Relaxed structures from a DFT study of these cases:
- H2 adsorbed on Cu2O(100) with 5.6 bridging OH per nm² (a model of copper's native oxide), carrying the product of O-H* + MoO2Br2 → O-MoO2Br* + HBr
- the reaction MoO2Br* + H2 → MoHO2* + HBr on Cu2O(100) with 5.6 bridging OH per nm² (a model of copper's native oxide), carrying the product of O-H* + MoO2Br2 → O-MoO2Br* + HBr
- the reaction MoO2Br* + H2 → MoHOBr(OH)* on Cu2O(100) with 5.6 bridging OH per nm² (a model of copper's native oxide), carrying the product of O-H* + MoO2Br2 → O-MoO2Br* + HBr

They can include metastable forms and reference structures, such as a clean host or a free molecule. Learned potentials proposed many of the starting structures, and made any amorphous part.

A slab (BrCu64H15MoO42), relaxed in r2SCAN+rVV10 with the first 56 atoms held:
123
Lattice="11.9648 0 0 0 11.9648 0 0 0 27.5" pbc="T T F"
H 2.984 0.804 6.008
H 8.967 0.816 6.012
H 5.975 3.802 6.002
H 11.955 3.81 6.005
H 2.991 6.791 6.003
H 8.97 6.787 6
H -0.001 9.783 6.015
H 5.982 9.79 6.003
O 5.976 2.989 6.521
O 11.957 2.994 6.521
O 2.989 5.976 6.522
O 8.971 5.975 6.521
O 5.98 8.975 6.521
O 11.962 8.967 6.53
O 2.984 11.954 6.526
O 8.966 11.963 6.525
Cu 1.565 0.014 7.71
Cu 4.402 0.014 7.711
Cu 7.549 0.019 7.712
Cu 10.384 0.017 7.71
Cu 1.411 3.013 7.706
Cu 4.558 3.011 7.706
Cu 7.394 3.013 7.707
Cu 10.54 3.014 7.707
Cu 1.57 6.001 7.706
Cu 4.406 5.999 7.708
Cu 7.552 5.999 7.706
Cu 10.388 6.001 7.708
Cu 1.416 8.988 7.714
Cu 4.563 8.997 7.706
Cu 7.397 8.995 7.708
Cu 10.542 8.988 7.713
O 5.975 0.001 8.656
O 2.984 2.988 8.651
O 8.967 2.99 8.653
O 5.98 5.982 8.652
O 11.962 5.983 8.652
O 2.992 8.972 8.655
O 8.968 8.971 8.656
O 11.957 11.963 8.655
Cu 2.983 1.487 9.714
Cu 5.978 1.505 9.71
Cu 8.969 1.488 9.714
Cu 11.958 1.503 9.708
Cu 2.985 4.491 9.708
Cu 5.98 4.481 9.716
Cu 8.97 4.493 9.71
Cu 11.96 4.482 9.714
Cu 2.989 7.469 9.715
Cu 5.978 7.486 9.708
Cu 8.969 7.469 9.718
Cu 11.961 7.485 9.71
Cu 2.986 10.476 9.71
Cu 5.977 10.464 9.718
Cu 8.969 10.476 9.71
Cu 11.958 10.46 9.715
O 6.004 2.992 10.789
O 11.95 2.989 10.785
O 2.965 5.976 10.79
O 8.919 5.979 10.792
O 0.031 8.971 10.795
O 6.015 8.971 10.789
O 2.956 11.96 10.79
O 8.973 11.961 10.79
Cu 1.453 5.983 11.846
Cu 4.453 0.016 11.854
Cu 7.476 0.032 11.853
Cu 1.482 2.97 11.85
Cu 4.509 2.985 11.852
Cu 7.482 3 11.882
Cu 10.468 2.996 11.87
Cu 4.44 5.963 11.889
Cu 7.428 5.961 11.872
Cu 10.413 5.996 11.86
Cu 1.539 8.961 11.86
Cu 4.539 8.964 11.877
Cu 7.494 8.975 11.878
Cu 10.507 8.972 11.876
Cu 1.472 11.946 11.878
Cu 10.454 11.947 11.879
O 5.966 0.047 12.899
O 3 2.951 12.889
O 8.981 3.004 12.947
O 11.914 6.004 12.911
O 3.045 8.927 12.927
O 9 8.988 12.93
O 5.939 5.985 12.956
O 11.944 11.94 12.953
Cu 2.826 4.501 13.846
Cu 6.085 7.624 13.796
Cu 6.021 10.405 13.793
Cu 2.951 1.406 13.871
Cu 8.939 1.432 13.892
Cu 5.959 1.594 13.887
Cu 11.914 1.562 13.877
Cu 5.956 4.411 13.907
Cu 11.902 4.423 13.852
Cu 8.914 4.577 13.89
Cu 2.837 7.341 13.858
Cu 8.902 7.425 13.88
Cu 0.078 7.557 13.886
Cu 0.098 10.377 13.907
Cu 2.964 10.5 13.887
Cu 8.936 10.556 13.88
O 11.821 3 15.032
O 2.563 5.904 15
O 6.073 9.026 15.014
O 2.814 11.95 15.028
O 8.809 0.006 15.054
O 5.876 2.993 15.087
O 8.777 6.007 15.051
O 0.151 8.959 15.084
H 0.628 3.013 15.612
H 0.998 8.95 15.555
H 6.651 2.992 15.662
H 3.223 5.893 15.708
H 9.515 6.021 15.673
H 3.497 11.952 15.708
H 9.542 11.96 15.681
O 3.352 8.91 16.017
Mo 4.986 8.604 16.445
Br 5.258 6.273 17.123
O 5.411 9.621 17.724

A slab (BrCu64H17MoO42), relaxed in r2SCAN+rVV10 with the first 56 atoms held:
125
Lattice="11.9648 0 0 0 11.9648 0 0 0 27.5" pbc="T T F"
H 2.984 0.804 6.008
H 8.967 0.816 6.012
H 5.975 3.802 6.002
H 11.955 3.81 6.005
H 2.991 6.791 6.003
H 8.97 6.787 6
H -0.001 9.783 6.015
H 5.982 9.79 6.003
O 5.976 2.989 6.521
O 11.957 2.994 6.521
O 2.989 5.976 6.522
O 8.971 5.975 6.521
O 5.98 8.975 6.521
O 11.962 8.967 6.53
O 2.984 11.954 6.526
O 8.966 11.963 6.525
Cu 1.565 0.014 7.71
Cu 4.402 0.014 7.711
Cu 7.549 0.019 7.712
Cu 10.384 0.017 7.71
Cu 1.411 3.013 7.706
Cu 4.558 3.011 7.706
Cu 7.394 3.013 7.707
Cu 10.54 3.014 7.707
Cu 1.57 6.001 7.706
Cu 4.406 5.999 7.708
Cu 7.552 5.999 7.706
Cu 10.388 6.001 7.708
Cu 1.416 8.988 7.714
Cu 4.563 8.997 7.706
Cu 7.397 8.995 7.708
Cu 10.542 8.988 7.713
O 5.975 0.001 8.656
O 2.984 2.988 8.651
O 8.967 2.99 8.653
O 5.98 5.982 8.652
O 11.962 5.983 8.652
O 2.992 8.972 8.655
O 8.968 8.971 8.656
O 11.957 11.963 8.655
Cu 2.983 1.487 9.714
Cu 5.978 1.505 9.71
Cu 8.969 1.488 9.714
Cu 11.958 1.503 9.708
Cu 2.985 4.491 9.708
Cu 5.98 4.481 9.716
Cu 8.97 4.493 9.71
Cu 11.96 4.482 9.714
Cu 2.989 7.469 9.715
Cu 5.978 7.486 9.708
Cu 8.969 7.469 9.718
Cu 11.961 7.485 9.71
Cu 2.986 10.476 9.71
Cu 5.977 10.464 9.718
Cu 8.969 10.476 9.71
Cu 11.958 10.46 9.715
O 6.009 2.991 10.787
O 11.941 2.99 10.785
O 2.982 5.977 10.79
O 8.959 5.979 10.793
O 0.006 8.97 10.795
O 5.996 8.97 10.79
O 2.964 11.962 10.792
O 8.958 11.961 10.789
Cu 1.477 2.979 11.845
Cu 4.51 2.979 11.843
Cu 4.454 0.005 11.871
Cu 7.465 0.01 11.859
Cu 7.486 2.984 11.881
Cu 10.465 2.983 11.877
Cu 1.486 5.987 11.864
Cu 4.469 5.966 11.875
Cu 7.472 5.962 11.872
Cu 10.449 5.988 11.87
Cu 1.517 8.967 11.853
Cu 4.518 8.968 11.876
Cu 7.465 8.964 11.891
Cu 10.483 8.961 11.878
Cu 1.465 11.949 11.864
Cu 10.44 11.94 11.873
O 2.999 2.972 12.876
O 5.975 5.977 12.938
O 11.949 5.99 12.928
O 3.019 8.988 12.922
O 8.975 8.954 12.934
O 11.933 11.933 12.938
O 5.966 11.955 12.922
O 8.977 2.98 12.954
Cu 5.92 7.59 13.827
Cu 6.001 10.316 13.775
Cu 2.897 10.589 13.847
Cu 2.934 1.439 13.876
Cu 8.932 1.403 13.89
Cu 5.943 1.558 13.88
Cu 11.934 1.552 13.869
Cu 5.951 4.404 13.887
Cu 11.942 4.409 13.865
Cu 2.944 4.517 13.852
Cu 8.952 4.554 13.896
Cu 2.943 7.402 13.877
Cu 8.947 7.393 13.894
Cu 0.097 7.548 13.893
Cu 0.102 10.372 13.897
Cu 8.913 10.52 13.883
O 2.747 0.035 15.036
O 11.876 2.982 15.037
O 2.782 5.934 15.005
O 5.854 2.98 15.054
O 8.858 5.977 15.068
O 0.176 8.958 15.076
O 5.919 8.972 15.064
O 8.82 11.939 15.054
H 1.032 8.951 15.531
H 0.696 2.977 15.599
H 6.608 2.969 15.655
H 3.453 5.934 15.697
H 9.621 5.985 15.659
H 9.577 11.926 15.652
H 3.436 11.953 15.717
O 3.159 8.793 15.978
Mo 4.739 9.278 16.445
O 4.714 10.924 16.876
Br 5.449 7.9 18.295
H 8.967 4.759 21.935
H 8.582 4.973 22.531

A slab (BrCu64H17MoO42), relaxed in r2SCAN+rVV10 with the first 56 atoms held:
125
Lattice="11.9648 0 0 0 11.9648 0 0 0 27.5" pbc="T T F"
H 2.984 0.804 6.008
H 8.967 0.816 6.012
H 5.975 3.802 6.002
H 11.955 3.81 6.005
H 2.991 6.791 6.003
H 8.97 6.787 6
H -0.001 9.783 6.015
H 5.982 9.79 6.003
O 5.976 2.989 6.521
O 11.957 2.994 6.521
O 2.989 5.976 6.522
O 8.971 5.975 6.521
O 5.98 8.975 6.521
O 11.962 8.967 6.53
O 2.984 11.954 6.526
O 8.966 11.963 6.525
Cu 1.565 0.014 7.71
Cu 4.402 0.014 7.711
Cu 7.549 0.019 7.712
Cu 10.384 0.017 7.71
Cu 1.411 3.013 7.706
Cu 4.558 3.011 7.706
Cu 7.394 3.013 7.707
Cu 10.54 3.014 7.707
Cu 1.57 6.001 7.706
Cu 4.406 5.999 7.708
Cu 7.552 5.999 7.706
Cu 10.388 6.001 7.708
Cu 1.416 8.988 7.714
Cu 4.563 8.997 7.706
Cu 7.397 8.995 7.708
Cu 10.542 8.988 7.713
O 5.975 0.001 8.656
O 2.984 2.988 8.651
O 8.967 2.99 8.653
O 5.98 5.982 8.652
O 11.962 5.983 8.652
O 2.992 8.972 8.655
O 8.968 8.971 8.656
O 11.957 11.963 8.655
Cu 2.983 1.487 9.714
Cu 5.978 1.505 9.71
Cu 8.969 1.488 9.714
Cu 11.958 1.503 9.708
Cu 2.985 4.491 9.708
Cu 5.98 4.481 9.716
Cu 8.97 4.493 9.71
Cu 11.96 4.482 9.714
Cu 2.989 7.469 9.715
Cu 5.978 7.486 9.708
Cu 8.969 7.469 9.718
Cu 11.961 7.485 9.71
Cu 2.986 10.476 9.71
Cu 5.977 10.464 9.718
Cu 8.969 10.476 9.71
Cu 11.958 10.46 9.715
O 6.01 2.99 10.787
O 11.944 2.99 10.785
O 2.978 5.977 10.79
O 8.958 5.979 10.793
O 0.001 8.97 10.795
O 5.995 8.97 10.79
O 2.972 11.962 10.792
O 8.957 11.961 10.789
Cu 1.48 2.977 11.846
Cu 4.512 2.977 11.844
Cu 4.461 0.003 11.874
Cu 7.469 0.008 11.865
Cu 7.486 2.986 11.881
Cu 10.466 2.989 11.875
Cu 1.482 5.987 11.865
Cu 4.465 5.964 11.873
Cu 7.47 5.963 11.871
Cu 10.446 5.988 11.872
Cu 1.512 8.969 11.853
Cu 4.514 8.969 11.873
Cu 7.46 8.964 11.896
Cu 10.478 8.962 11.878
Cu 10.443 11.942 11.869
Cu 1.472 11.951 11.862
O 3.001 2.966 12.878
O 5.972 5.972 12.935
O 11.946 5.991 12.93
O 3.015 8.991 12.919
O 8.971 8.956 12.937
O 11.938 11.936 12.932
O 5.972 11.951 12.929
O 8.978 2.989 12.952
Cu 5.898 7.585 13.824
Cu 5.979 10.315 13.785
Cu 2.896 10.59 13.847
Cu 2.935 1.436 13.88
Cu 8.961 1.411 13.887
Cu 5.948 1.555 13.884
Cu 11.934 1.555 13.866
Cu 5.952 4.401 13.886
Cu 11.943 4.41 13.866
Cu 2.943 4.513 13.851
Cu 8.942 4.561 13.897
Cu 2.941 7.403 13.872
Cu 8.934 7.397 13.898
Cu 0.092 7.55 13.893
Cu 0.096 10.375 13.893
Cu 8.947 10.526 13.88
O 2.745 0.033 15.041
O 11.874 2.983 15.037
O 2.779 5.934 14.999
O 5.862 2.978 15.057
O 8.834 5.982 15.072
O 0.168 8.962 15.074
O 5.886 8.964 15.063
O 8.879 11.947 15.053
H 1.025 8.956 15.529
H 0.693 2.976 15.601
H 9.651 11.936 15.632
H 6.62 2.971 15.653
H 3.446 5.934 15.696
H 9.589 5.99 15.672
H 3.431 11.95 15.726
O 3.132 8.798 15.965
Mo 4.713 9.252 16.455
H 7.852 10.396 16.877
O 4.692 10.889 16.915
H 7.804 9.975 17.49
Br 5.363 7.806 18.278

A slab (Cu64H16MoO42), relaxed in r2SCAN+rVV10 with the first 56 atoms held:
123
Lattice="11.9648 0 0 0 11.9648 0 0 0 27.5" pbc="T T F"
H 2.984 0.804 6.008
H 8.967 0.816 6.012
H 5.975 3.802 6.002
H 11.955 3.81 6.005
H 2.991 6.791 6.003
H 8.97 6.787 6
H -0.001 9.783 6.015
H 5.982 9.79 6.003
O 5.976 2.989 6.521
O 11.957 2.994 6.521
O 2.989 5.976 6.522
O 8.971 5.975 6.521
O 5.98 8.975 6.521
O 11.962 8.967 6.53
O 2.984 11.954 6.526
O 8.966 11.963 6.525
Cu 1.565 0.014 7.71
Cu 4.402 0.014 7.711
Cu 7.549 0.019 7.712
Cu 10.384 0.017 7.71
Cu 1.411 3.013 7.706
Cu 4.558 3.011 7.706
Cu 7.394 3.013 7.707
Cu 10.54 3.014 7.707
Cu 1.57 6.001 7.706
Cu 4.406 5.999 7.708
Cu 7.552 5.999 7.706
Cu 10.388 6.001 7.708
Cu 1.416 8.988 7.714
Cu 4.563 8.997 7.706
Cu 7.397 8.995 7.708
Cu 10.542 8.988 7.713
O 5.975 0.001 8.656
O 2.984 2.988 8.651
O 8.967 2.99 8.653
O 5.98 5.982 8.652
O 11.962 5.983 8.652
O 2.992 8.972 8.655
O 8.968 8.971 8.656
O 11.957 11.963 8.655
Cu 2.983 1.487 9.714
Cu 5.978 1.505 9.71
Cu 8.969 1.488 9.714
Cu 11.958 1.503 9.708
Cu 2.985 4.491 9.708
Cu 5.98 4.481 9.716
Cu 8.97 4.493 9.71
Cu 11.96 4.482 9.714
Cu 2.989 7.469 9.715
Cu 5.978 7.486 9.708
Cu 8.969 7.469 9.718
Cu 11.961 7.485 9.71
Cu 2.986 10.476 9.71
Cu 5.977 10.464 9.718
Cu 8.969 10.476 9.71
Cu 11.958 10.46 9.715
O 6.018 2.99 10.786
O 11.936 2.99 10.784
O 2.977 5.978 10.79
O 8.954 5.978 10.792
O 0.031 8.969 10.797
O 5.998 8.97 10.79
O 2.951 11.962 10.792
O 8.943 11.961 10.789
Cu 1.475 2.988 11.84
Cu 4.516 2.985 11.836
Cu 4.442 0.001 11.87
Cu 7.447 0.003 11.857
Cu 7.489 2.98 11.886
Cu 10.46 2.978 11.879
Cu 1.476 5.989 11.858
Cu 4.463 5.967 11.873
Cu 7.467 5.963 11.872
Cu 10.444 5.989 11.868
Cu 1.535 8.974 11.869
Cu 4.522 8.975 11.879
Cu 7.473 8.963 11.885
Cu 10.503 8.963 11.872
Cu 10.425 11.935 11.874
Cu 1.446 11.95 11.857
O 3.002 2.992 12.864
O 5.969 5.976 12.936
O 11.942 5.994 12.927
O 3.037 9.001 12.947
O 8.989 8.951 12.92
O 5.949 11.94 12.924
O 11.918 11.924 12.937
O 8.978 2.97 12.963
Cu 2.913 4.53 13.849
Cu 5.932 7.577 13.843
Cu 6.034 10.308 13.791
Cu 8.893 1.39 13.893
Cu 2.88 1.459 13.854
Cu 5.928 1.549 13.873
Cu 11.912 1.547 13.863
Cu 5.942 4.402 13.881
Cu 11.923 4.41 13.86
Cu 8.95 4.55 13.895
Cu 2.907 7.4 13.866
Cu 8.954 7.392 13.883
Cu 0.092 7.55 13.897
Cu 0.094 10.367 13.904
Cu 8.878 10.511 13.875
Cu 2.852 10.602 13.852
O 2.649 0.061 15.012
O 5.832 2.975 15.042
O 11.841 2.981 15.029
O 2.709 5.945 14.999
O 8.859 5.979 15.061
O 0.165 8.955 15.087
O 5.924 8.956 15.073
O 8.737 11.923 15.051
H 0.655 2.973 15.599
H 1.014 8.946 15.557
H 3.326 0.028 15.71
H 6.58 2.96 15.651
H 3.36 5.962 15.71
H 9.622 5.985 15.651
H 9.468 11.908 15.681
O 3.143 8.798 16.159
Mo 4.714 9.445 16.382
O 4.656 11.106 16.765
H 5.31 8.68 17.802

A slab (Cu64H16MoO42), relaxed in r2SCAN+rVV10 with the first 56 atoms held:
123
Lattice="11.9648 0 0 0 11.9648 0 0 0 27.5" pbc="T T F"
H 2.984 0.804 6.008
H 8.967 0.816 6.012
H 5.975 3.802 6.002
H 11.955 3.81 6.005
H 2.991 6.791 6.003
H 8.97 6.787 6
H -0.001 9.783 6.015
H 5.982 9.79 6.003
O 5.976 2.989 6.521
O 11.957 2.994 6.521
O 2.989 5.976 6.522
O 8.971 5.975 6.521
O 5.98 8.975 6.521
O 11.962 8.967 6.53
O 2.984 11.954 6.526
O 8.966 11.963 6.525
Cu 1.565 0.014 7.71
Cu 4.402 0.014 7.711
Cu 7.549 0.019 7.712
Cu 10.384 0.017 7.71
Cu 1.411 3.013 7.706
Cu 4.558 3.011 7.706
Cu 7.394 3.013 7.707
Cu 10.54 3.014 7.707
Cu 1.57 6.001 7.706
Cu 4.406 5.999 7.708
Cu 7.552 5.999 7.706
Cu 10.388 6.001 7.708
Cu 1.416 8.988 7.714
Cu 4.563 8.997 7.706
Cu 7.397 8.995 7.708
Cu 10.542 8.988 7.713
O 5.975 0.001 8.656
O 2.984 2.988 8.651
O 8.967 2.99 8.653
O 5.98 5.982 8.652
O 11.962 5.983 8.652
O 2.992 8.972 8.655
O 8.968 8.971 8.656
O 11.957 11.963 8.655
Cu 2.983 1.487 9.714
Cu 5.978 1.505 9.71
Cu 8.969 1.488 9.714
Cu 11.958 1.503 9.708
Cu 2.985 4.491 9.708
Cu 5.98 4.481 9.716
Cu 8.97 4.493 9.71
Cu 11.96 4.482 9.714
Cu 2.989 7.469 9.715
Cu 5.978 7.486 9.708
Cu 8.969 7.469 9.718
Cu 11.961 7.485 9.71
Cu 2.986 10.476 9.71
Cu 5.977 10.464 9.718
Cu 8.969 10.476 9.71
Cu 11.958 10.46 9.715
O 0.029 2.99 10.792
O 5.961 2.99 10.792
O 2.97 5.978 10.789
O 8.952 5.978 10.79
O 0.008 8.97 10.793
O 6.001 8.971 10.788
O 2.968 11.961 10.791
O 8.953 11.962 10.788
Cu 4.452 0.011 11.871
Cu 7.456 0.022 11.855
Cu 10.443 -0.001 11.862
Cu 1.508 2.985 11.897
Cu 4.486 2.985 11.89
Cu 7.46 2.987 11.858
Cu 10.492 2.987 11.855
Cu 7.455 5.949 11.856
Cu 1.47 5.971 11.853
Cu 4.452 5.959 11.871
Cu 10.443 5.972 11.863
Cu 1.508 8.968 11.861
Cu 4.523 8.968 11.873
Cu 7.486 8.968 11.87
Cu 10.481 8.967 11.866
Cu 1.468 11.963 11.856
O 5.958 0.013 12.922
O 11.939 0 12.925
O 8.976 2.986 12.898
O 5.957 5.958 12.923
O 11.941 5.97 12.923
O 3.021 8.967 12.921
O 8.983 8.968 12.933
O 3.006 2.983 12.977
Cu 6.081 7.575 13.789
Cu 6.084 10.361 13.788
Cu 2.89 1.415 13.925
Cu 8.934 1.426 13.864
Cu 5.952 1.572 13.891
Cu 11.913 1.571 13.878
Cu 5.95 4.399 13.892
Cu 11.911 4.399 13.877
Cu 8.934 4.546 13.864
Cu 2.889 4.552 13.923
Cu 2.814 7.405 13.86
Cu 8.937 7.39 13.872
Cu 11.917 7.544 13.872
Cu 11.917 10.39 13.873
Cu 2.816 10.528 13.862
Cu 8.938 10.546 13.872
O 8.828 0.006 15.041
O 2.617 5.996 15.024
O 8.826 5.966 15.042
O 6.045 8.968 15.009
O 11.816 8.967 15.046
O 2.623 11.936 15.028
O 5.867 2.985 15.072
O 11.819 2.985 15.065
H 9.584 0.004 15.641
H 0.631 2.986 15.638
H 9.581 5.968 15.643
H 0.613 8.967 15.64
H 6.632 2.986 15.66
H 3.239 6.126 15.757
H 3.247 11.807 15.758
Mo 5.118 8.971 16.599
O 4.178 7.573 16.85
O 4.201 10.383 16.86
H 6.285 8.956 17.857

A slab (BrCu64H17MoO42), relaxed in r2SCAN+rVV10 with the first 56 atoms held:
125
Lattice="11.9648 0 0 0 11.9648 0 0 0 27.5" pbc="T T F"
H 2.984 0.804 6.008
H 8.967 0.816 6.012
H 5.975 3.802 6.002
H 11.955 3.81 6.005
H 2.991 6.791 6.003
H 8.97 6.787 6
H -0.001 9.783 6.015
H 5.982 9.79 6.003
O 5.976 2.989 6.521
O 11.957 2.994 6.521
O 2.989 5.976 6.522
O 8.971 5.975 6.521
O 5.98 8.975 6.521
O 11.962 8.967 6.53
O 2.984 11.954 6.526
O 8.966 11.963 6.525
Cu 1.565 0.014 7.71
Cu 4.402 0.014 7.711
Cu 7.549 0.019 7.712
Cu 10.384 0.017 7.71
Cu 1.411 3.013 7.706
Cu 4.558 3.011 7.706
Cu 7.394 3.013 7.707
Cu 10.54 3.014 7.707
Cu 1.57 6.001 7.706
Cu 4.406 5.999 7.708
Cu 7.552 5.999 7.706
Cu 10.388 6.001 7.708
Cu 1.416 8.988 7.714
Cu 4.563 8.997 7.706
Cu 7.397 8.995 7.708
Cu 10.542 8.988 7.713
O 5.975 0.001 8.656
O 2.984 2.988 8.651
O 8.967 2.99 8.653
O 5.98 5.982 8.652
O 11.962 5.983 8.652
O 2.992 8.972 8.655
O 8.968 8.971 8.656
O 11.957 11.963 8.655
Cu 2.983 1.487 9.714
Cu 5.978 1.505 9.71
Cu 8.969 1.488 9.714
Cu 11.958 1.503 9.708
Cu 2.985 4.491 9.708
Cu 5.98 4.481 9.716
Cu 8.97 4.493 9.71
Cu 11.96 4.482 9.714
Cu 2.989 7.469 9.715
Cu 5.978 7.486 9.708
Cu 8.969 7.469 9.718
Cu 11.961 7.485 9.71
Cu 2.986 10.476 9.71
Cu 5.977 10.464 9.718
Cu 8.969 10.476 9.71
Cu 11.958 10.46 9.715
O 5.997 2.992 10.789
O 11.953 2.989 10.786
O 2.969 5.975 10.789
O 8.937 5.978 10.792
O 6.026 8.972 10.785
O 11.947 8.97 10.793
O 2.966 11.961 10.789
O 8.986 11.962 10.789
Cu 1.458 5.981 11.846
Cu 4.526 8.947 11.841
Cu 1.504 8.952 11.827
Cu 4.47 0.014 11.851
Cu 7.491 0.032 11.854
Cu 1.484 2.966 11.854
Cu 4.501 2.985 11.85
Cu 7.476 2.994 11.878
Cu 10.47 2.986 11.867
Cu 4.452 5.974 11.884
Cu 7.449 5.964 11.872
Cu 10.425 5.991 11.866
Cu 7.495 8.977 11.891
Cu 10.477 8.973 11.896
Cu 1.476 11.943 11.871
Cu 10.46 11.941 11.885
O 5.984 0.068 12.896
O 2.997 2.951 12.895
O 8.978 2.987 12.935
O 5.958 5.97 12.939
O 11.923 5.989 12.92
O 3.016 8.927 12.871
O 8.987 8.989 12.967
O 11.951 11.932 12.955
Cu 2.84 7.357 13.832
Cu 2.932 10.518 13.801
Cu 6.045 10.464 13.848
Cu 3.004 1.408 13.88
Cu 8.957 1.437 13.908
Cu 11.945 1.544 13.89
Cu 5.913 1.588 13.917
Cu 5.891 4.44 13.948
Cu 11.933 4.416 13.868
Cu 2.86 4.498 13.859
Cu 8.969 4.544 13.897
Cu 8.928 7.425 13.915
Cu 0.096 7.537 13.901
Cu 6.038 7.556 13.877
Cu 0.139 10.379 13.921
Cu 8.906 10.551 13.92
O 11.872 2.986 15.036
O 2.604 5.919 14.975
O 8.864 5.974 15.043
O 6.058 9.029 14.962
O 2.889 11.93 14.986
O 8.843 0.02 15.074
O 5.748 2.998 15.084
O 0.211 8.95 15.073
H 1.066 8.926 15.538
H 0.675 2.998 15.622
H 3.656 11.783 15.584
H 9.585 0 15.691
H 3.297 5.97 15.658
H 9.58 5.99 15.688
H 6.431 3.014 15.764
O 3.048 8.805 16.06
Mo 4.716 8.973 16.364
O 4.97 10.93 16.49
Br 5.396 6.512 16.71
H 5.001 11.264 17.391
H 5.033 9.045 18.038

A slab (BrCu64H17MoO42), relaxed in r2SCAN+rVV10 with the first 56 atoms held:
125
Lattice="11.9648 0 0 0 11.9648 0 0 0 27.5" pbc="T T F"
H 2.984 0.804 6.008
H 8.967 0.816 6.012
H 5.975 3.802 6.002
H 11.955 3.81 6.005
H 2.991 6.791 6.003
H 8.97 6.787 6
H -0.001 9.783 6.015
H 5.982 9.79 6.003
O 5.976 2.989 6.521
O 11.957 2.994 6.521
O 2.989 5.976 6.522
O 8.971 5.975 6.521
O 5.98 8.975 6.521
O 11.962 8.967 6.53
O 2.984 11.954 6.526
O 8.966 11.963 6.525
Cu 1.565 0.014 7.71
Cu 4.402 0.014 7.711
Cu 7.549 0.019 7.712
Cu 10.384 0.017 7.71
Cu 1.411 3.013 7.706
Cu 4.558 3.011 7.706
Cu 7.394 3.013 7.707
Cu 10.54 3.014 7.707
Cu 1.57 6.001 7.706
Cu 4.406 5.999 7.708
Cu 7.552 5.999 7.706
Cu 10.388 6.001 7.708
Cu 1.416 8.988 7.714
Cu 4.563 8.997 7.706
Cu 7.397 8.995 7.708
Cu 10.542 8.988 7.713
O 5.975 0.001 8.656
O 2.984 2.988 8.651
O 8.967 2.99 8.653
O 5.98 5.982 8.652
O 11.962 5.983 8.652
O 2.992 8.972 8.655
O 8.968 8.971 8.656
O 11.957 11.963 8.655
Cu 2.983 1.487 9.714
Cu 5.978 1.505 9.71
Cu 8.969 1.488 9.714
Cu 11.958 1.503 9.708
Cu 2.985 4.491 9.708
Cu 5.98 4.481 9.716
Cu 8.97 4.493 9.71
Cu 11.96 4.482 9.714
Cu 2.989 7.469 9.715
Cu 5.978 7.486 9.708
Cu 8.969 7.469 9.718
Cu 11.961 7.485 9.71
Cu 2.986 10.476 9.71
Cu 5.977 10.464 9.718
Cu 8.969 10.476 9.71
Cu 11.958 10.46 9.715
O 6.016 2.991 10.787
O 11.94 2.99 10.785
O 2.98 5.977 10.791
O 8.954 5.979 10.793
O 0.003 8.97 10.795
O 6.002 8.97 10.79
O 2.963 11.962 10.792
O 8.961 11.961 10.789
Cu 1.479 2.978 11.84
Cu 4.513 2.98 11.835
Cu 4.456 0.005 11.869
Cu 7.469 0.015 11.859
Cu 7.488 2.986 11.887
Cu 10.467 2.984 11.883
Cu 1.481 5.987 11.862
Cu 4.466 5.965 11.876
Cu 7.47 5.96 11.875
Cu 10.442 5.986 11.872
Cu 1.514 8.967 11.854
Cu 4.521 8.968 11.871
Cu 7.469 8.962 11.892
Cu 10.482 8.962 11.881
Cu 10.442 11.945 11.876
Cu 1.465 11.952 11.867
O 3.002 2.97 12.868
O 5.973 5.972 12.94
O 11.943 5.99 12.927
O 3.021 8.985 12.916
O 8.976 8.953 12.939
O 11.933 11.937 12.942
O 5.969 11.963 12.919
O 8.979 2.984 12.959
Cu 2.932 4.525 13.833
Cu 5.91 7.585 13.829
Cu 6.009 10.323 13.769
Cu 2.896 10.584 13.841
Cu 2.936 1.428 13.856
Cu 8.931 1.407 13.894
Cu 0.001 1.557 13.873
Cu 5.91 1.563 13.881
Cu 0.005 4.41 13.867
Cu 5.915 4.401 13.891
Cu 8.948 4.555 13.902
Cu 2.938 7.402 13.873
Cu 8.943 7.392 13.898
Cu 0.095 7.549 13.891
Cu 0.107 10.374 13.897
Cu 8.905 10.522 13.883
O 2.748 0.031 15.028
O 11.939 2.986 15.043
O 2.751 5.935 14.995
O 5.782 2.979 15.06
O 8.846 5.978 15.074
O 0.178 8.959 15.075
O 5.91 8.976 15.054
O 8.813 11.942 15.054
H 1.034 8.949 15.532
H 0.777 2.984 15.579
H 6.519 2.969 15.683
H 3.404 5.929 15.705
H 9.605 5.986 15.67
H 9.568 11.926 15.654
H 3.438 11.952 15.709
O 3.156 8.789 15.99
Mo 4.74 9.273 16.445
H 3.148 3.004 16.454
O 4.717 10.918 16.877
H 2.756 3.098 17.083
Br 5.466 7.886 18.283
